Calculated properties

Formula & Space group & System & Theory & Result \\
\hline
hexagonal Y3Ni2In3 & P-62m & (10-10) surface, outermost layer a half layer of YIn, subsurface In & r2SCAN & E_surf 1.2 J/m2 \\
zinc-blende BeSe & F-43m & Se vacancy & HSE06 & ε(1+/2+) − Ev 1.80 eV; Ec − ε(1+/2+) 1.70 eV; ε(0/1+) − Ev 1.90 eV; Ec − ε(0/1+) 1.59 eV \\